DFT results

- InGaSeTe, sheet, +1.2% biaxial strain in its plane: PET-MAD-S 1.6 (machine-learned potential) total energy per atom referenced to zero strain 2.137 meV per atom, mean in-plane stress (σxx + σyy)/2 (negative in compression) 0.781 N/m
- In2PSb (P3m1), +1% biaxial strain in the (11-20) plane: MACE-MPA-0 (machine-learned potential) total energy per atom referenced to zero strain 1.595 meV per atom, ⟨σ∥⟩ (tension positive) 0.818 GPa
- ZnAuLa2 (P4/mmm), +1.6% biaxial strain in the (001) plane: DFT-PBE (remark: doubtful) total energy per atom referenced to zero strain 3.289 meV per atom
- nickel monosilicide (Pmmn), -1.5% uniaxial strain along [100]: PET-OMat-S (machine-learned potential) total energy per atom referenced to zero strain 0.784 meV per atom, uniaxial stress (tension positive) -1.504 GPa